Calculated properties

* pristine TiN (100) facet, Si atom (in Cl3Si; bonded to 3 Cl, and to Ti of the surface) of the adsorbed product of the step SiCl3* → SiCl2* + Cl* (earlier: Si2Cl6 dissociates at its bond to SiCl3; SiCl3 = trichlorosilyl), adsorbed at an areal density of 0.86/nm²: r2SCAN on r2SCAN+rVV10 geometries (remark: the program warned about the relaxation's electronic state; the product may have lower forms) Bader charge of Si (ground state) 1.59 e, Bader charge of Si (with the core hole, counting its charge) 1.10 e, adsorbate's gain of Bader electrons with the core hole (which overstates the charge transfer) 0.79
* bare NiSi (010) substrate (Pnma axes, b < a, c), surface Si atom (bonded to 4 Ni and Si, and to Si of the adsorbate; 0.2 Å above the adsorbate-free surface's top heavy atom) beside reacted SiMe3(NHSiMe3) (split into C3H9Si (on Si) and C3H10NSi (on Si)), adsorbed at an areal density of 0.44/nm²: r2SCAN on r2SCAN+rVV10 geometries (remark: the thin slab distorts; the surface is metastable, as it has a lower form; other products may be lower) Bader charge of Si (ground state) 0.05 e, Bader charge of Si (with the core hole, counting its charge) -0.84 e
* Si(100)-(2×1) with two H atoms per dimer, one at each end, surface Si atom (bonded to 3 Si, and to Cu of the adsorbate; 0.1 Å below the adsorbate-free surface's top heavy atom) beside the adsorbed product of the step Si-H* + Cu(dmap)2 → Si-Cu(dmap)* + Hdmap (dmap = 1-dimethylamino-2-propoxo), adsorbed at an areal density of 0.85/nm²: r2SCAN on r2SCAN+rVV10 geometries (remark: the product may have lower forms) Bader charge of Si (ground state) 0.01 e, Bader charge of Si (with the core hole, counting its charge) -1.14 e, local spin moment of Si (ground state) 0.14 μB, local spin moment of Si (with the core hole) 0.10 μB
* hexagonal La2O3 in P-3m1, Al on La's site next to Si on La's site, charge -1, atom: Si with 3 O at 1.72 to 1.79 Å, part of the defect: r²SCAN Bader charge of Si (ground state) 1.79 e
* adsorbate-free CoSi<sub>2</sub>(111) cut to expose an intact Si-Co-Si sandwich layer, surface Si atom (bonded to 3 Co and 3 Si, and to Si of the adsorbate; level with the adsorbate-free surface's top heavy atom) beside intact adsorbed SiI4, adsorbed at an areal density of 0.91/nm²: r2SCAN on r2SCAN+rVV10 geometries (remark: at best metastable, as a reacted form is lower) Bader charge of Si (ground state) 0.49 e, Bader charge of Si (with the core hole, counting its charge) -0.58 e
* fully dehydroxylated α-quartz SiO<sub>2</sub>(0001) face with surface siloxane bridges, surface Si atom (bonded to 3 O, and to N of the adsorbate; 0.5 Å below the adsorbate-free surface's top heavy atom) beside the adsorbed product of the step Hf(NEtMe)4 → Hf(NEtMe)3* + NEtMe*, adsorbed at an areal density of 0.70/nm²: r2SCAN on r2SCAN+rVV10 geometries (remark: the product may have lower forms) Bader charge of Si (ground state) 3.17 e
* h-boron nitride in P6<sub>3</sub>/mmc, No. 194, nearest-neighbor Si<sub>B</sub>–C<sub>B</sub> pair, at the measured lattice, charge 0, atom: Si with 3 N at 1.75 to 1.82 Å, part of the defect: r²SCAN Bader charge of Si (ground state) 1.78 e
* adsorbate-free Ta(110), Si atom (in H2Si2; bonded to H and Si, and to 4 Ta of the surface; one of 2 alike) of reacted Si2H6 (split into H2Si2 (on Ta) and 4 × H (on Ta)), adsorbed at an areal density of 0.81/nm²: r2SCAN on r2SCAN+rVV10 geometries (remark: other products may be lower) Bader charge of Si (ground state) 0.08 e, Bader charge of Si (with the core hole, counting its charge) -0.57 e, adsorbate's gain of Bader electrons with the core hole (which overstates the charge transfer) 1.17